First-principles data

PET-OMAD-S (machine-learned potential) run on Ba4TeO3 [Pm-3m, No. 221] (remark: doubtful: the cell and its end members may not have kept one structure) finished: BaO–BaTe mixing energy (Fm-3m endmembers as reference) = 516.5 meV per atom